First-principles data

r2SCAN meta-GGA predicts that the VCrSi4 (12-2) surface [P2] has a surface energy σ of 1.95 J m-2.

r2SCAN meta-GGA gives the ScAl3C3 (0001) surface [P6_3/mmc] (remark: may be polar) a surface energy σ of 1.95 J m-2.